Measurements on undoped Cu2CdSnS4 (I-42m) find an optical gap of 1.37 eV. evGW0@r²SCAN gives the Zn_Cd defect in wurtz-stannite Cu₂CdSnS₄ (site fraction 1/4) (remark: doubtful) a calculated maximum bandgap in the neighbourhood of the Fermi energy of 0.368 eV.